DFT results

Compound, System, Functional, Remark, "Bader atomic charge of the O atom taking part in the reaction, at the transition state [e]", "Bader atomic charge of the H atom taking part in the reaction, at the transition state [e]", "Bader atomic charge of the Ru atom taking part in the reaction, at the transition state [e]", "Bader atomic charge of the C atom taking part in the reaction, at the transition state [e]"
"methylated amorphous SiO2 (a model of SiOCH), with 2.8 Si-CH3 and 1.4 OH per nm²", "reaction O-H* + Ru(EtCp)2 → O-Ru(EtCp)* + EtCpH (Ru(EtCp)2 = bis(ethylcyclopentadienyl)ruthenium) at a full inhibitor layer of hexamethyldisilazane (bound by SiMe3(NHSiMe3) + H* → SiC3H9* + SiC3H11N; 0.7 per nm²), 1.45 nm² cell", r2SCAN+rVV10, one patch of a glass that a learned potential made; the slab may have a lower form, -1.45, 0.42, 0.79, -0.19